DFT results

When titanium dioxide(B) (space group C2/m) is calculated with r²SCAN, the average electron effective mass is 2.11 m0. When TiO2 (anatase, I41/amd) is measured, the electron mass is 1 m_e (approximate).

When the magnesium gallium phosphide Mg₃Ga₂P₄ (space group C2/c) (at 6 GPa) is calculated with GLLB-SC, the average electron effective mass is 0.36 m0.

We ran rVV10 on C₁₂H₁₂N₂Te₂ (space group P1̄) (at 8 GPa) and found that its average electron effective mass is 0.56 m0.

When La2SSe2 (space group C2/m) is calculated with GGA-PBEsol, the average electron effective mass is 0.57 m0.

We ran HSE06+D3 on beta-acetonitrile (MeCN) (at 6 GPa) and found that its average electron effective mass is 0.86 m0.

When Al₇N₂P₅ (space group I4̄m2) is calculated with SG4, the average electron effective mass is 0.24 m0.

We ran GGA-PBEsol on CsCdAs3O6 (space group R3) and found that its average electron effective mass is 0.89 m0.

We ran HSE12s on K₃Cs₃H₄F₂ (space group C2) (remark: doubtful) and found that its average electron effective mass is 0.78 m0.

We ran r²SCAN on beryllium silicon nitride (space group Pca2₁) and found that its average electron effective mass is 0.51 m0.

We ran r²SCAN on aluminum selenide (space group Pna2₁) (at 1.5 GPa) and found that its average electron effective mass is 0.42 m0.

We ran GGA-PBEsol on bismuth dioxide (space group C2/c) (+1% biaxial strain in the (001) plane) and found that its average electron effective mass is 0.59 m0.

When C₁₁H₁₂FAtN₄O₃ (space group P1) is calculated with rVV10 (remark: doubtful: the cell isn't fully relaxed), the average electron effective mass is 1.92 m0.